compound; symmetry; case; method; remark; result
hafnium boride (Hf₂B₃); Cmcm, no. 63; -; DFT-r2SCAN; -; near-Fermi-level density of states (DOS, window half-width ≈ 0.4 eV) 0.278 states/eV per atom
intermetallic Nb₂WMo₄; R3m, no. 160; tin dopant on a niobium site (site 1 of 2), sublattice concentration 1/8; DFT-PBEsol; -; near-Fermi-level density of states (DOS, window half-width ≈ 0.4 eV) 0.551 states/eV per atom
intermetallic Ti₅Co₄Pd; P4/mmm, no. 123; -; DFT-PBEsol; -; "near-Fermi-level density of states (DOS, window half-width ≈ 0.4 eV) 1.137 states/eV per atom; spin polarisation in the vicinity of the Fermi level 14.42 %; largest atomic spin magnetic moment 0.772 μ_B"
SrInB2O6; R-3; Al substituting for B, 1 in 8; r2SCAN+SOC; -; near-Fermi-level density of states (DOS, window half-width ≈ 0.4 eV) 0.467 states/eV per atom
HfCo2P2; P-3m1; neutral Hf vacancy, 30-atom cell; DFT-PBEsol; -; near-Fermi-level density of states (DOS, window half-width ≈ 0.4 eV) 0.683 states/eV per atom
molybdenum phosphide (Mo₂P₃); C2/m, no. 12; -; DFT-r2SCAN; -; near-Fermi-level density of states (DOS, window half-width ≈ 0.4 eV) 0.365 states/eV per atom
InGa3; P4mm; Cd substituting for In, 1 in 8; MS0; doubtful; near-Fermi-level density of states (DOS, window half-width ≈ 0.4 eV) 0.372 states/eV per atom
Fe4Ir7Ni; P-3m1; Zn substituting for Fe (site 2 of 2), 6.25% Zn; DFT-r2SCAN; -; "near-Fermi-level density of states (DOS, window half-width ≈ 0.4 eV) 0.901 states/eV per atom; spin polarisation in the vicinity of the Fermi level -15.71 %; total magnetic moment per cell 53.61 μ_B; largest atomic spin magnetic moment 3.191 μ_B"
intermetallic RhPt₉Ni₂; P4/mmm, no. 123; -; DFT-PBEsol; -; "near-Fermi-level density of states (DOS, window half-width ≈ 0.4 eV) 1.514 states/eV per atom; spin polarisation in the vicinity of the Fermi level -16.60 %; largest atomic spin magnetic moment 0.694 μ_B"
intermetallic Sc₄PdNi₂Zn; R3̄m, no. 166; -; BEEF-vdW; -; near-Fermi-level density of states (DOS, window half-width ≈ 0.4 eV) 0.783 states/eV per atom
ruthenium(III) bromide; P6₃/mcm, no. 193; neutral bromine interstitial, supercell size: 24 atoms; rev-vdW-DF2; -; near-Fermi-level density of states (DOS, window half-width ≈ 0.4 eV) 0.601 states/eV per atom
AlCTi₂ MAX phase; -; -; DFT-HSE06; -; near-Fermi-level density of states (DOS, window half-width ≈ 0.4 eV) 0.267 states/eV per atom
AsB₄Ga₂Sb₅; Pmm2, no. 25; -; SCAN; -; near-Fermi-level density of states (DOS, window half-width ≈ 0.4 eV) 0.045 states/eV per atom
intermetallic Sr₂MgAu₃Al₄; C222, no. 21; thallium dopant on an aluminum site (site 1 of 3), sublattice concentration 1/12; DFT-PBEsol; -; near-Fermi-level density of states (DOS, window half-width ≈ 0.4 eV) 0.491 states/eV per atom
yttrium rhodium phosphide (Y₂Rh₅P₂); P4/mmm, no. 123; neutral hydrogen interstitial defect, supercell size: 36 atoms; MVS; -; near-Fermi-level density of states (DOS, window half-width ≈ 0.4 eV) 0.452 states/eV per atom
hafnium zirconium titanium telluride (HfZrTiTe₆); P3m1, no. 156; neutral zirconium interstitial, supercell size: 36 atoms; HSE06+D3(BJ); -; near-Fermi-level density of states (DOS, window half-width ≈ 0.4 eV) 0.324 states/eV per atom